Q: What does PBE give for Ba2MnCrO6 (P4/mmm)?
A: The density ρ is 6.414 g/cm^3, the mean nearest-neighbor separation is 2.128 angstrom, the length of lattice vector a is 3.947 angstrom, the lattice parameter c is 7.934 angstrom and the average nearest-neighbor distance at the 6-coordinate Cr site is 1.967 angstrom.